Calculated properties

Q: What does PET-OMat-S (machine-learned potential) give for the Fe(111) surface in No. 225 (5.9 Å film)?
A: The surface energy σ is 2.5 J/m².
As measured, Fe (phase not stated) has a mean surface energy of 2.1 J/m² (generally measured just below melting point).

Task: estimate the LDA result for the (10-10) surface of MnNiS2 in R-3m (5.8 Å film) (remark: doubtful).
Answer: surface energy σ 0.2 J/m²